DFT results

DFT (r2SCAN) run on amorphous-phase InGaZnO4, O atom (bonded to 2 In and 1 Ga; 3.00 Å from the defect) at an O vacancy (charge 0; the missing O was bonded to 3 In and 1 Zn; nearest metals In at 1.7 Å, Zn at 1.7 Å, In at 2.3 Å, In at 2.6 Å and Ga at 3.6 Å) (remark: not checked against measurements; a learned potential made the glass; with the core hole its sign may differ) finished: O 1s binding energy shift without final-state effects, relative to the O average in the defect-free film = -0.36 eV, initial-state ΔBE(O 1s) vs. the same atom without the defect = 0.03 eV